Compound	Space group	Case	Theory	Lowest direct QP gap from one-shot GW starting from r2SCAN [eV]	ΔEg (direct minus fundamental, G0W0 from r²SCAN) [eV]
Cd2SiTe4	I-4, tetragonal	start: r²SCAN	G₀W₀@r²SCAN	2.10	0.00
Mg2RuH4	Cmcm	-	G₀W₀@r²SCAN	3.00	0.97